Calculated properties

Y2CuInS4 (Cmcm, no. 63), at 300 K / r2SCAN meta-GGA / 50% thermal conductivity accumulation frequency 70 cm-1 / 90% thermal conductivity accumulation frequency 160 cm-1